## HfAuAl [#187], neutral V_Hf center, 36-atom host supercell
LDA results
remark: doubtful
mean density of states in a window of roughly ±0.4 eV centred on EF: 0.565 states/eV per atom

## martensitic NbCo₂Sn, neutral V_Sn center (14-fold site), 32-atom host supercell
PBEsol results
mean density of states in a window of roughly ±0.4 eV centred on EF: 0.815 states/eV per atom
spin polarization near EF: -11.50 %
total spin magnetic moment of the cell: 7.781 Bohr magnetons
maximum site-projected spin moment: 0.912 Bohr magnetons

## CrP [P-6m2], S substituting for P, 25% S
LAK results
mean density of states in a window of roughly ±0.4 eV centred on EF: 0.467 states/eV per atom

## TaIrSi [#62], Nb_Ta center, on 1 of 8 sublattice sites
optPBE-vdW results
mean density of states in a window of roughly ±0.4 eV centred on EF: 0.327 states/eV per atom